Simulation summary

When P₈PdW [P1̄] is calculated with r²SCAN, the formation enthalpy is -0.04 eV/atom.

When CdN₂Si [I4̄2d] is calculated with DD-RSH-CAM with spin-orbit coupling, the theoretical band gap E_g is 3.47 eV.